DFT results

Crystal, Space group, System, Functional, Remark, Result
intermetallic ZrIr2Zn, No. 123, -0.75% biaxial strain in the (110) plane, HSE12s, without LO-TO splitting, highest zone-center phonon frequency 230 cm-1
strontium ruthenium mercury hydride (SrRuHgH6), No. 160, -, RPA@r2SCAN, -, formation energy -0.14 eV/atom
bismuth indium selenide (BiInSe2), No. 166, -, PET-OMAD-S (machine-learned potential), -, shear modulus (Hill average) 15.63 GPa; Young's modulus (Hill average) 41.66 GPa; elastic constant C11 68.86 GPa; elastic constant C12 25.95 GPa; elastic constant C13 36.61 GPa; elastic constant C33 44.09 GPa
WRu3N4, Pmm2, -, MS2, -, density of states within about 0.2 eV of the Fermi level 0.578 states/eV per atom